Calculated properties

PBEsol run on HfZrO₄ in I4₁/a finished: ΔE_mix vs. P42/nmc HfO₂ and P42/nmc ZrO₂ = 0.761 meV per atom, max. Γ phonon freq. (computed cell) = 694.4 cm⁻¹